DFT results

compound, case, theory, remark, "energy of the saddle point relative to the starting site, without zero-point energy [eV]"
diffusion of subsurface Cl toward the Al-terminated Al3Ta(110) surface, "1.4 Cl nm⁻², emergence from the most stable subsurface site (2.15–5 Å deep) to the most stable surface site", rev-vdW-DF2, "not checked against measurements; metastable, as a structure with a displaced host atom lies over 1 eV lower; the saddle leads to a state with a displaced host atom; not the effective barrier, as the route passes a lower minimum that would trap the atom", 0.10
diffusion of subsurface B toward the Mo(100) surface, "B areal density 1.3 nm⁻², from the energetically preferred site 2.15–4.3 Å below the surface to that in the top 2.15 Å", BEEF-vdW on rescaled rev-vdW-DF2 geometries, "not checked against measurements; not the effective barrier, as the route passes a lower minimum that would trap the atom", 1.42
outward diffusion of S at the stepped Rh(211) surface, "1.4 S atoms/nm², from its most stable site 2.15 to 4.3 Å deep to that up to 2.15 Å deep", RPBE on rescaled rev-vdW-DF2 geometries, "not checked against measurements; metastable, as a structure with a displaced host atom lies lower; the saddle leads to a state with a displaced host atom; not the effective barrier, as the route passes a lower minimum that would trap the atom", 0.35
inward diffusion of H at the Ni/Si-terminated NiSi(010) surface, "axes b < a < c, the most weakly bound atom of an adsorbed layer of 10.4 H atoms/nm² (6 per cell), with the others left on the surface, from its most stable site up to 2.15 Å deep to that 2.15 to 4.3 Å deep", RPBE on rescaled rev-vdW-DF2 geometries, "not checked against measurements; not the effective barrier, as the route passes a lower minimum that would trap the atom", 0.29
outward P transport at the C49-TiSi2(021) surface terminated by Si, "axes a < c < b, 1.2 P atoms/nm², from its most stable site 2.37 to 4.73 Å deep to that up to 2.37 Å deep", RPBE on rescaled rev-vdW-DF2 geometries, "not checked against measurements; the real surface would probably be partly covered by its own adatoms; metastable, as a structure with a displaced host atom lies over 1 eV lower; a lower minimum on the inner side makes the barrier from there higher; the saddle leads to a state with a displaced host atom; not the effective barrier, as the route passes a lower minimum that would trap the atom", 0.05